First-principles data

Calculations on monoclinic YS2 (P2_1/c, no. 14) with PBEsol yield a VRH shear modulus G of 52.14 GPa, a Young's modulus (Voigt–Reuss–Hill average) of 131.2 GPa, a Poisson's ratio (Hill) of 0.258, a longitudinal sound velocity v_l (polycrystalline) of 6.035 km s⁻¹, a transverse elastic wave velocity in the polycrystal of 3.448 km s⁻¹ and a Debye temperature derived from elastic moduli of 425.1 K.